Computed values

formula  system  theory  remark  adsorption energy of the intact molecule, negative when bound [eV]
bare TiN(100) surface  (dimethylamino)dimethyl(octyl)silane adsorbed, 1.78 nm² cell  rev-vdW-DF2//r2SCAN+rVV10  not checked against measurements; crowded by its periodic images  -1.55
bare W(110)  tetrakis(tert-butoxo)hafnium adsorbed on a full inhibitor layer of butanethiol (bound by BuSH → C4H9S* + ½ H2; 6.1 per nm²), 1.48 nm² cell  r2SCAN+rVV10  not checked against measurements  -0.61